Q: What does GGA-PBEsol give for the (0001) facet of Co₃Nb₂Zn₂ (R-3m, #166) (6.3 Å thin film)?
A: The electron work function is 4.62 eV.

Q: What does r2SCAN+rVV10 give for the (10-10) surface of Fe3Al2Si (P63/mmc) (12.4 Å film)?
A: The electron work function is 4.64 eV.

Q: What does r²SCAN give for the (101) facet of Al₃NiRu₂ (P4/mmm, #123) (8.4 Å thin film)?
A: The electron work function is 3.96 eV.

Q: What does optB88-vdW give for the (100) facet of Ag₂Au₂Sr (I4/mmm, #139) (4.1 Å thin film)?
A: The electron work function is 4.01 eV.

Task: estimate the GGA-PBEsol result for the (10-10) facet of Pd₅Sn (R32, #155) (6.9 Å thin film).
Answer: electron work function 4.80 eV

Task: estimate the HSE result for the (11-20) facet of Ni₃Pd (R-3m, #166) (3.9 Å thin film).
Answer: electron work function 4.40 eV

Q: What does DFT-LDA give for the (001) facet of Al₅MoRu₆ (Immm, #71) (19.0 Å thin film)?
A: The electron work function is 4.76 eV.

Q: What does r²SCAN give for the (10-11) surface of Au2AgSn4 (R-3m) (3.9 Å film)?
A: The electron work function is 4.44 eV.